Calculated properties

Si_1 on monolayer MoS$_{2}$ was studied in rev-vdW-DF2 (remark: the same calculation in r2SCAN+rVV10 missed its lab check on barriers; the search for paths was incomplete; a saddle lies slightly off the traced path; assumes that the spin changes freely along the path; functionals disagree on its spin), where its hopping barrier along the easiest diffusion direction equals 0.203 eV.
an iron adatom on molybdenum (110) was studied in r2SCAN+rVV10 (remark: this method missed its lab check on barriers), where its hopping barrier along the easiest diffusion direction equals 0.406 eV.
Within r2SCAN+rVV10, a single Ir adatom on Ir(111) with a 3:1 Ir:Sn mixed surface layer (remark: not checked against measurements; the added element's arrangement is assumed) is found to have a hopping barrier along the easiest diffusion direction of 0.558 eV and an adatom–surface atom exchange barrier, E$_{ex}$ of 0.615 eV.
a single Ru adatom on one layer of pseudomorphic Ni on Cu(111) was studied in RPBE (remark: not checked against measurements; the added element's arrangement is assumed), where its hopping barrier along the easiest diffusion direction equals 0.100 eV.
Within r2SCAN+rVV10, a single Ru adatom on two layers of pseudomorphic Nb on Ta(110) (remark: not checked against measurements; the added element's arrangement is assumed) is found to have a hopping barrier along the easiest diffusion direction of 0.459 eV.
W_1 on monolayer MoSe$_{2}$ was studied in DFT-PBEsol (remark: the same calculation in r2SCAN+rVV10 missed its lab check on barriers; the adatom is metastable, as it's lower once it enters or rearranges the surface; it may sink or react before it hops), where its hopping barrier along the easiest diffusion direction equals 0.605 eV.
a single Cu adatom on Co(0001) with Ta in a quarter of its top layer was studied in RPBE (remark: not checked against measurements; the added element's arrangement is assumed), where its hopping barrier along the easiest diffusion direction equals 0.382 eV.
Within rev-vdW-DF2, a lone Cu adatom on W(110) with 0.5 ML of O preadsorbed at threefold hollows in a (2×1) pattern (remark: the same calculation in r2SCAN+rVV10 missed its lab check on barriers) is found to have a hopping barrier along the easiest diffusion direction of 0.337 eV and a ΔE$_{hop}$, second easiest direction of 1.628 eV.